Formula & Symmetry & Case & Method & Result \\
\hline
WSTe & Pm & -3% uniaxial strain parallel to [010] & r2SCAN+D3(BJ) & maximum first-shell W–neighbour separation r_max 2.905 Å; average lateral strain 0.903 % \\
ordered W0.25Mo0.75S2 & Imm2 & - & PBE+D3(BJ) & maximum first-shell W–neighbour separation r_max 2.405 Å \\
ordered WS1.25Te0.75 & Pm & 4 GPa & PBE+D3(BJ) & maximum first-shell W–neighbour separation r_max 2.706 Å; dilatation ΔV/V -5.961 % \\
hafnium tungsten carbide (Hf3W3C5) & Cm & +1.5% (001) biaxial strain & DFT-r2SCAN & maximum first-shell W–neighbour separation r_max 2.261 Å; strain component in the direction normal to (001) -0.934 % \\
tungsten titanium molybdenum telluride (WTiMo2Te8) & Cm & +1.5% (100) biaxial strain & rev-vdW-DF2 & maximum first-shell W–neighbour separation r_max 2.753 Å; strain component in the direction normal to (100) -1.242 % \\
intermetallic W5Mo2 & Fmmm & - & DFT-r2SCAN & maximum first-shell W–neighbour separation r_max 2.744 Å \\
ordered W0.25Mo0.75 & P2/m & +1.2% uniaxial strain parallel to [001] & DFT-r2SCAN & maximum first-shell W–neighbour separation r_max 2.760 Å; average lateral strain -0.342 % \\
WGeO4 & Pnna & -0.5% (010) biaxial strain & DFT-r2SCAN & maximum first-shell W–neighbour separation r_max 2.069 Å; strain component in the direction normal to (010) 0.188 % \\